SnPbGe2Te6 (P312)
functional: r2SCAN+rVV10
atomic volume: 33.4 Å3/atom

CdHg3Se2Te2 (Cmm2)
functional: r²SCAN
atomic volume: 32.4 Å3/atom

Zn₃Al₅ (R3̄m)
functional: PBEsol
atomic volume: 15.5 Å3/atom

CaSiO2S (P4mm)
functional: r²SCAN
atomic volume: 13.4 Å3/atom

SrCuO2 (Cmcm), -3% biaxial strain in the (010) plane
functional: optPBE-vdW
atomic volume: 14.2 Å3/atom

NaLaYAg (P4mm)
functional: PBEsol
atomic volume: 28.6 Å3/atom

SnInBiSe (P3m1)
functional: rev-vdW-DF2
atomic volume: 33.6 Å3/atom

CaRhSi₅ (P4/mmm)
functional: r²SCAN
atomic volume: 16.7 Å3/atom

ZnPb₃Te₄ (P4̄3m)
functional: PBEsol
atomic volume: 41.2 Å3/atom

LiMn₃S₄F₂ (P3̄m1), -2% [112̄0] uniaxial strain
functional: r2SCAN+rVV10
atomic volume: 15.7 Å3/atom

AgCuZn2 (I4/mmm)
functional: r2SCAN+D3(BJ)-ATM
atomic volume: 13.9 Å3/atom

Sr₂Mg₂PdPtSi₄ (C222), +2.25% equibiaxial strain in (100)
functional: PBEsol
atomic volume: 19.7 Å3/atom